Q: What does DFT (PBE) give for ordered W0.5Mo0.5Si2 (space group P21/m)?
A: The formation energy per atom is -0.4 eV per atom.

Task: estimate the DFT (PBEsol) result for a neutral C vacancy (site 2 of 3) in Hf4WC5 (space group R-3m) (30-atom cell).
Answer: near-Fermi-level density of states (DOS, window half-width ≈ 0.4 eV) 0.258 states/eV per atom

In experiments on GeTe (R3m), the electron affinity is 4.2 eV (2e+20 carriers per cm³, from Al-Al2O3-GeTe junction, tunnelling).
Q: What does DFT (PBEsol) give for α-germanium monotelluride (11-20) (space group R3m) (thickness t = 6.2 Å)?
A: The electron affinity is 4.4 eV.

Task: estimate the PBE+D3(BJ) result for a Bi substitutional on Se (site 3 of 4) in ordered Hf0.75Zr0.25Se2 (space group P2/m) (1/16 substitution).
Answer: unit cell dimension a 6.427 angstrom, lattice constant b 3.686 angstrom, unit cell dimension c 12.39 angstrom, mean distance between the dopant and its 3 nearest neighbours 3.055 angstrom and ΔV_atom/V_atom 0.621 %

Task: estimate the DFT-LDA result for a sheet of Ge2SSe (space group Pmc21) (2 layers).
Answer: directional harmonic mean hole mass ⟨1/mh*⟩⁻¹ 0.439 m₀

Task: estimate the r²SCAN+D4 result for face-centered cubic potassium metal.
Answer: near-Fermi-level density of states (DOS, window half-width ≈ 0.4 eV) 0.767 states/eV per atom

Task: estimate the DFT (PBE) result for a neutral N antisite on the C site (site 2 of 3) in C3HfN3Ti5 (space group Pm) (periodic cell with 24 atoms).
Answer: average outward displacement of the defect's nearest neighbors 0.010 angstrom and greatest distance moved by any host atom 0.036 angstrom

Task: estimate the PET-OMat-S (machine-learned potential) result for an Al substitutional on Ge (site 2 of 2) in ordered Hf0.5Zr0.5GeO4 (space group I-4) (1/4 substitution).
Answer: substitution energy E_sub -1.4 eV

Q: What does PW91 give for a Bi substitutional on Sn in Cu3Sn (space group P63/mmc) (1/6 substitution)?
A: The near-Fermi-level density of states (DOS, window half-width ≈ 0.4 eV) is 0.265 states/eV per atom.

As measured, undoped HfO2 (monoclinic, P21/c) has a band gap of 6.0 eV (approximate).
Q: What does DFT (PBE) give for P substituting for O (3-fold site) in monoclinic HfO2 (space group P21/c) (1 in 16)?
A: The calculated widest gap in the density of states around EF is 1.784 eV and the calculated HOMO-LUMO energy gap ΔEHL is 0.741 eV.

Task: estimate the DFT (PBEsol) result for ordered Sc0.5Al0.5N (010) (space group C2/m) (thickness t = 7.6 Å).
Answer: surface energy σ 2.9 J/m^2

Q: What does DFT (PBE) give for GeSiTi (001) (space group P2/c) (thickness t = 12.1 Å)?
A: The near-Fermi-level density of states (DOS, window half-width ≈ 0.2 eV) is 0.593 states/eV per atom.